With Stillinger-Weber (force field), we obtain for Cd$_3$Se$_2$Te$_4$Zn$_3$ (Cm) a bulk modulus B$_0$ of 56 GPa.
With PET-OMAD-S+D3(BJ) (machine-learned potential), we obtain for Lu$_2$Na$_2$OS$_3$ (C2) (remark: doubtful: the cell's symmetry or starting geometry may have kept it from a lower structure) a volume of 18.2 A^3/atom.
With MS-B86bl, we obtain for Zn$_{Al}$ (next to 2 Ag and 10 Al) in AgAl$_7$ (Fm$\bar{3}$m) (site fraction 1/28) (remark: doubtful: it includes the strain energy of another functional's geometry) a substitution energy E$_{sub}$ of 0.12 eV.
Calculations on MgMoPd$_6$ (P4/mmm) with DFT-PBEsol yield a density of states within about 0.4 eV of the Fermi energy of 0.593 states/eV per atom.
Calculations on Ag$_3$Cu (P4/mmm) with DFT-PBEsol yield a computed energy band gap of 0.00 eV.
With DFT-r2SCAN, we obtain for Ti2Ru3Ni2Al3 (C2/m) a minimum nearest-neighbour distance of 2.511 Å.
With HSE12, we obtain for a (100) slab of AuBaBi$_2$Pt (around 10 Å in thickness, indices relative to the ordered structure's axes) a computed energy band gap of 0.00 eV.
With DFT-PBEsol, we obtain for Ge$_2$PtTi$_2$ (P4/mbm) a computed energy band gap of 0.00 eV.
With optB88-vdW, we obtain for BrCl$_2$Lu (C2/m) a m$_e$* of 0.86 m_e.
With DFT-HSE06, we obtain for a (11$\bar{2}$0)-oriented surface of AlCCrTi (P$\bar{6}$m2) (film 7.3 angstroms in thickness) (remark: doubtful) a WF of 3.53 eV.
With DFT-r2SCAN, we obtain for Pt$_{Ni}$ in CaNi$_2$O$_5$ (Pmmn) (site fraction 1/8) a substitution energy E$_{sub}$ of 2.15 eV.
With r2SCAN+SOC, we obtain for a (001)-oriented surface of Ga$_2$Pt$_4$Sr (P4$_2$/mnm) (film 4.0 angstroms in thickness) a WF of 3.96 eV.
Calculations on high-pressure clinoenstatite (MgSiO3) (C2/c) with WC yield a computed largest energy gap near the Fermi level of 4.702 eV and a computed HOMO-LUMO energy gap ΔE$_{HL}$ of 4.702 eV. As measured, MgSiO3 (enstatite, Pbca) has a band gap of 8.8 eV (300 K, normal-incidence specular reflectance).
With DFT-PBEsol, we obtain for Ag2HgSiSe3Te (Cm) a bulk modulus B$_0$ of 47 GPa.
With DFT-r2SCAN, we obtain for V3Co (Pm-3n) a density of states within about 0.4 eV of the Fermi energy of 0.935 states/eV per atom.
With DFT-HSE06, we obtain for Nb$_{Ta}$ in SSe$_3$TaW (P$\bar{6}$m2) (site fraction 1/6) a density of states within about 0.4 eV of the Fermi energy of 0.335 states/eV per atom.